{"compound": "Al₂PSb", "space_group": "R3m, rhombohedral", "method": "DFT-PBE", "E_form [eV/atom]": -0.32}